Computed values

transition-state theory on rev-vdW-DF2//r²SCAN+rVV10 run on OH-terminated amorphous HfO2 (6.7 OH nm⁻²), reaction C4H11O3Si* + H* → Si(nBu)(OH)3 at a full inhibitor layer of butyltrihydroxysilane (bound by Si(nBu)(OH)3 + OH* → SiC4H11O3* + H2O; 4.2 per nm²), 1.19 nm² supercell (remark: r2SCAN+rVV10 missed its lab check on layers' densities and losses; one patch of a glass that a learned potential made; the reference surface relaxed to a lower form) finished: Arrhenius E_a of the forward reaction at 250 °C = 0.66 eV, log10 of the forward rate constant in s⁻¹ at 250 °C = 6.9, log10 of the reverse rate constant in s⁻¹ at 250 °C = 8.9, Arrhenius activation energy for product desorption into the gas phase at 250 °C = 1.84 eV, log10 of the first-order rate constant for desorption of the gaseous product in s⁻¹ at 250 °C = 3.7